aluminium (Al) in Fm-3m, No. 225, cleavage along a (111) plane doped with Se at Al sites, 3.63 Se atoms/nm² (1 per 4 primitive surface cells), charge-neutral supercell, cleaved between atomic layers 2.30 Å apart; PBEsol on rescaled r²SCAN geometries (remark: not checked against measurements); change in the rigid work of separation per Se atom (from the pure crystal's) -0.89 eV; peak traction (in rigid separation, estimated at r2SCAN's peak opening) 9.22 GPa; relative change in the peak traction (from the pure crystal's, estimated at r2SCAN's peak opening) -24.1 %
copper (Cu) in Fm-3m, No. 225, cleavage along a (111) plane doped with Se at Cu sites, 4.52 Se atoms/nm² (1 per 4 primitive surface cells), charge-neutral supercell, cleaved between atomic layers 2.06 Å apart; RPBE on rescaled r²SCAN geometries (remark: not checked against measurements); change in the rigid work of separation per Se atom (from the pure crystal's) -1.28 eV; peak traction (in rigid separation, estimated at r2SCAN's peak opening) 11.5 GPa; relative change in the peak traction (from the pure crystal's, estimated at r2SCAN's peak opening) -33.8 %